1. methylated amorphous SiO₂ with 2.8 Si-CH₃/nm² and 1.4 OH/nm² (model of SiOCH), MoO2Cl2 adsorbed on a full inhibitor layer of butylphosphonic acid (bound by BuPO3H2 + OH* → PC4H10O3* + H2O; 0.7 per nm²), 1.45 nm² supercell: optB88-vdW//r2SCAN+rVV10 (remark: not checked against measurements; one patch of a glass that a learned potential made; the slab may have a lower form) adsorption energy for molecular (undissociated) adsorption, negative if favorable -0.98 eV